Crystal  Symmetry  Case  Functional  net unpaired spin inside the atomic Voronoi polyhedron [electrons]
m-HfO₂  -  Ta(Hf)-Al(Hf) pair, charge -1, spin 1/2, about C1 symmetry, nucleus: Hf with 7 O at 2.04 to 2.27 Å, 3.45 Å from the atom with the most spin  PBEsol on HSE06 geometries  0.015
4H-SiC  P63mc  Ga on Si's site next to Sc on Si's site, 4H polytype, charge -1, spin 1/2, on the hexagonal site of Si and the quasi-cubic site of Si, about Cs symmetry, nucleus: Si with 4 C at 1.83 to 1.88 Å, 1.83 Å from the atom with the most spin, mean of 2 alike  r2SCAN on HSE06 geometries  0.000